Calculated properties

| Compound | Symmetry | Case | Theory | Result |
|---|---|---|---|---|
| HgZn4S3Se2 | Cm | -2% biaxial strain in the (0001) plane | WC | energy difference ΔE with respect to the unstrained lattice 6.325 meV/atom; average in-plane stress (σxx + σyy)/2 (tensile > 0) -2.311 GPa |
| Ni2CoMn | No. 25 | -4.5% biaxial strain in the (001) plane, other dimensions held | PET-OMat-S (machine-learned potential) | energy difference ΔE with respect to the unstrained lattice 39.52 meV/atom; average in-plane stress (σxx + σyy)/2 (tensile > 0) -11.74 GPa |
| Ti2CaBaO6 | No. 225 | -1.2% biaxial strain in the (001) plane | PBEsol | energy difference ΔE with respect to the unstrained lattice 4.478 meV/atom; average in-plane stress (σxx + σyy)/2 (tensile > 0) -4.797 GPa |
| Al2InScN4 | No. 6 | +1.2% uniaxial strain along [010] | PET-OMat-S (machine-learned potential) | energy difference ΔE with respect to the unstrained lattice 1.198 meV/atom; σ (uniaxial, tension positive) 2.445 GPa |